Calculated properties

cubic Cu4TiTe4 (P-43m), (110) face / DFT (r2SCAN) / specific surface energy: 0.5 J/m2
orthorhombic Sc3Se2S (Immm) / DFT (r2SCAN) / magnetic moment per atom: 0.0 Bohr magnetons per atom